When a neutral missing selenium atom (v_{Se}) (site 2 of 5) in monoclinic MgZn5SSe5 [Pm] (24 atoms per supercell, pure elements as reference) is calculated with HSE06 (remark: doubtful: it includes the strain energy of another functional's geometry), the defect formation enthalpy ΔH_f is 3.87 eV.